Ta5N6 (P63/mcm), H migration by the interstitial mechanism, at the highest saddle for diffusion along [001], H next to 1 N | r2SCAN (remark: the real crystal is probably full of vacancies, unlike this ideal one) | shortest H-N interatomic distance: 1.42 Å | H offset from the nearest ideal N position: 1.43 Å | jump length of H: 2.29 Å